Simulation summary

According to r2SCAN+D3(BJ), Be3ZnAt8 [C2] has an average distance from Be to its 4 nearest neighbors of 2.529 angstrom and an average distance from Zn to its 4 nearest neighbors of 2.702 angstrom.
According to r2SCAN, MgBe3O4 [Cm, monoclinic] has an average distance from Be to its 4 nearest neighbors of 1.698 angstrom and an average distance from Mg to its 4 nearest neighbors of 1.871 angstrom.
At the r2SCAN level, Cd2MgBeS2Se2 [Pm, monoclinic] shows an average distance from Be to its 4 nearest neighbors of 2.275 angstrom and an average distance from Mg to its 4 nearest neighbors of 2.512 angstrom.
According to HSE06, BeCdZn2Te4 [Cm, monoclinic] has an average distance from Be to its 4 nearest neighbors of 2.509 angstrom and an average distance from Cd to its 4 nearest neighbors of 2.787 angstrom.